Calculated properties

Formula	System	Method	Average distance between the defect B and its 3 neighbouring Si atoms in a supercell of 64 lattice sites sampled at a single k-point [Å]
diamond cubic Si	complex formed by B on a lattice site and a single vacancy, charge state +1, C_3v symmetry	HSE06 at r2SCAN's lattice	2.046